1. indium vanadate-V (11-1) surface: r2SCAN meta-GGA surface energy 0.80 J/m²
2. TaCo6Ni (113) surface (#123): r2SCAN meta-GGA surface energy 2.63 J/m²
3. Tl2SeS (110) surface (#127): r2SCAN+rVV10 surface energy 0.32 J/m²
4. KNbTe2 (R-3m), (10-17) surface: r2SCAN meta-GGA (remark: perhaps lowered by a distortion) surface energy 0.27 J/m²
5. MoMn2B4 (Immm), (150) surface: r2SCAN meta-GGA surface energy 2.25 J/m²
6. CuMn2WN4 (112) surface (#82): r2SCAN meta-GGA surface energy 1.31 J/m²
7. Mn2B5 (10-11) surface (#194), spin polarisation off: DFT (PBEsol) surface energy 3.47 J/m²
8. Fe6CoPt (321) surface (#200): r2SCAN meta-GGA surface energy 2.31 J/m²